Computed values

- amorphous Ga2O3, reaction Ga-O + NH3 → Ga-NH2 + H-O of one molecule with one Ga-O bond, at one 1.84 Å bond picked as typical, with the attacked Ga bonded to 4 O, and the leaving O to 3 Ga at angles of 114° and 114° to the bond, with the molecule beside it, before it reacts: r²SCAN+rVV10 (remark: a learned potential made the glass; other bonds change too) net charge on the attacked Ga by Bader partitioning 1.90 e, Bader charge on the leaving O atom -1.28 e, AIM charge on the nitrogen atom from the reactant molecule -1.32 e, Bader charge of the transferred hydrogen 0.44 e